* largely disordered V3Y/a-Al2O3: DFT (r2SCAN) (remark: a learned potential made the glass; this method failed its lab check) effective work function 3.468 eV
* Mo3Ga/a-Al2O3: DFT (r2SCAN) (remark: a learned potential made the glass; this method failed a lab check: effective work function on HfO₂) effective work function 4.157 eV
* crystalline Y/a-ZrO2, interfacial oxygen 7 nm⁻²: DFT (r2SCAN) (remark: a learned potential made the glass; this method failed its lab check) effective work function 3.294 eV
* crystalline Cr3V/a-ZrO2, interfacial oxygen 7 nm⁻²: DFT (r2SCAN) (remark: a learned potential made the glass; this method failed its lab check) effective work function 4.247 eV
* crystalline Al3Ti on amorphous Al2O3: DFT (r2SCAN) (remark: a learned potential made the glass; this method failed its lab check) effective work function 3.501 eV
* crystalline Nb3HfN4/a-Al2O3, interfacial oxygen 4.5 nm⁻²: DFT (r2SCAN) (remark: a learned potential made the glass; this method failed its lab check) effective work function 5.227 eV
* TaSi/a-Al2O3: DFT (r2SCAN) (remark: a learned potential made the glass; this method failed a lab check: effective work function on HfO₂) effective work function 4.086 eV
* ZnZr/a-ZrO2: DFT (r2SCAN) (remark: a learned potential made the glass; this method failed a lab check: effective work function on HfO₂) effective work function 3.787 eV
* largely disordered ReTl/a-ZrO2, interfacial oxygen 4.5 nm⁻²: DFT (r2SCAN) (remark: a learned potential made the glass; this method failed its lab check) effective work function 4.530 eV
* W3Zr on amorphous Al2O3: DFT (r2SCAN) (remark: a learned potential made the glass; this method failed a lab check: effective work function on HfO₂) effective work function 3.874 eV
* largely disordered Ru3Lu/a-HfO2: DFT (r2SCAN) (remark: a learned potential made the glass; this method failed its lab check) effective work function 4.006 eV
* crystalline HfWN2/a-ZrO2, interfacial oxygen 7 nm⁻²: DFT (r2SCAN) (remark: a learned potential made the glass; this method failed its lab check) effective work function 4.415 eV